First-principles data

## Cu2Ni3Sn2 (010) (#8), t_film = 3.9 Å
r2SCAN results
work function: 4.51 eV

## TaH2 (Fm-3m), (111) surface, 20.8 Å film
r2SCAN results
work function: 4.01 eV

## CaIn2Ni, (001) thin film, thickness ~8 Å, Al replacing the outermost In atoms
HSE06 results
work function: 3.97 eV

## Ag2Cl6Hf, neutral missing Ag atom (VAg) in a sheet, supercell size: 36 atoms
BEEF-vdW results
work function: 7.36 eV

## KTe2Zr, (11-20) thin film, ca. 8 Å thick, in the ordered crystal's own setting, outermost K sites occupied by Na
HSEsol results
work function: 4.02 eV

## PdSbSr (11-20) (#187), t_film = 11.3 Å
r2SCAN results
work function: 3.90 eV

## InTi5 (10-10) (#189), t_film = 8.7 Å
PBEsol results
work function: 3.24 eV

## ZrTiN (C2/m), (001) surface, 19.7 Å film
vdW-DF-C09 results
work function: 3.19 eV

## AgSr2, (101) thin film, thickness ~10 Å, In replacing the outermost Sr atoms
r2SCAN results
work function: 3.24 eV

## Co4Sb2Sc (100) (#136), t_film = 3.6 Å
BEEF-vdW results
work function: 4.44 eV

## Pt3Ni2Al (Cmmm), (010) surface, 17.4 Å film
HSE06 results
remark: doubtful
work function: 4.68 eV

## CrRu5Si4 (110) (#123), t_film = 8.2 Å
r2SCAN results
remark: not the ground state
work function: 4.82 eV

## Sb2ScY (010) (#59), t_film = 12.0 Å
r2SCAN results
work function: 4.13 eV

## CuIn6Sb2 (10-10) (#189), t_film = 13.6 Å
r2SCAN results
work function: 4.12 eV

## Mg2PtPd3 (Cmmm), (010) surface, 18.2 Å film
HSEsol results
work function: 4.47 eV

## CaGaIr2Y (100) (#44), t_film = 10.1 Å
HSEsol results
work function: 3.37 eV

## ordered In0.5Ga0.5Te, neutral missing Ga atom (VGa) in a sheet, supercell size: 36 atoms
r2SCAN results
remark: doubtful
work function: 5.50 eV

## AgGa5Mg4 (110) (#123), t_film = 8.5 Å
HSE06 results
work function: 3.94 eV

## LaNi4In6 (I-42m), (001) surface, 9.5 Å film
PBEsol results
work function: 4.33 eV

## Zr5Cu2Al (I4/mmm), (100) surface, 4.3 Å film
PBEsol results
work function: 3.61 eV

## Au2Nb3, (110) thin film, thickness ~10 Å, Ti replacing the outermost Nb atoms
PBEsol results
work function: 4.45 eV

## CHfNZr (11-20) (#156), t_film = 8.0 Å
r2SCAN results
work function: 3.47 eV

## In2NTi6 (10-10) (#164), t_film = 20.4 Å
r2SCAN results
work function: 4.22 eV

## Fe4NiPt3 (110) (#123), t_film = 5.6 Å
LDA results
work function: 5.00 eV